| formula | space group | case | method | remark | Ar–Se nearest-neighbour bond length for charge +2 [Å] |
|---|---|---|---|---|---|
| orthorhombic antimony selenide | Pnma | Ar interstitial defect (Arᵢ) | HSE06 | the guest may have taken a host atom's site; this charge state isn't settled | 3.23 |